We ran r2SCAN on Zr3NiAu2Zn3 (P-62m) and found that its real part ε1 of the complex permittivity for 633 nm light is -2.0 and its imaginary part of the dielectric constant at a wavelength of 633 nm is 25.